Simulation summary

compound	system	functional	remark	EB(Co 2p3/2) (EF = 0, calibrated to one experimental line) [eV]
bare Co(0001)	surface Co atom (bonded to 9 Co, and to Cl and Ti of the adsorbate; 0.1 Å above the adsorbate-free surface's top heavy atom; one of 2 alike) beside the adsorbed product of the step TiCl3* → TiCl2* + Cl* (earlier: TiCl4 dissociates at its bond to Cl), coverage 1.19 per nm²	RPBE ΔSCF on r2SCAN+rVV10 geometries	its lab check passed, but had no case like this; its calibration, in a metal, may not carry over; the product may have lower forms; about the mean of a spin-split line	778.15